Q: What does PBEsol give for Ge2Si (space group P3m1) (-1.5% biaxial strain in the (0001) plane)?
A: The volume per atom is 21.2 Å3/atom.

Task: estimate the r2SCAN+rVV10 result for Al1 Au1 Zr1 (space group P-6m2).
Answer: average DOS within approximately ±0.2 eV of the Fermi level 0.526 states/eV per atom, mean magnitude of the group velocity on the Fermi surface 4.642 10⁵ m/s, Drude ħω_p (rms average over x, y and z) 4.299 eV, intraband plasma energy for polarisation parallel to the basal plane 3.723 eV, c-axis Drude plasma frequency 5.267 eV and directionally averaged resistivity–mean free path product 14.23 10⁻¹⁶ Ω m²

Task: estimate the SevenNet-0 (machine-learned potential) result for Be1 Mg1 Te4 Zn2 (space group P3m1).
Answer: volume per atom 29.0 Å3/atom

Q: What does HSE06 give for Pb1 Sn1 Te2 (space group R3m) (uniaxial [1-100] strain of -2.4%)?
A: The wavenumber of the lowest-lying optical phonon at the Brillouin zone centre (negative if imaginary) is 40.96 cm⁻¹.

Task: estimate the r2SCAN+D3(BJ) result for gamma-cesium tin bromide.
Answer: ε_∞ (isotropic average) 3.809 and direction-averaged n(0) 1.952

Task: estimate the vdW-DF-cx result for S1 Se5 Ti1 Zr2 (space group Cm) (at 2 GPa).
Answer: average DOS within approximately ±0.2 eV of the Fermi level 0.160 states/eV per atom

Q: What does DD-r2SCANH+SOC give for Cl1 F1 K1 (space group I4/mmm)?
A: The calculated band gap E_g is 6.74 eV.

Task: estimate the PBEsol result for Cu1 Pt1 (space group P6_3/mmc).
Answer: volume per atom 13.4 Å3/atom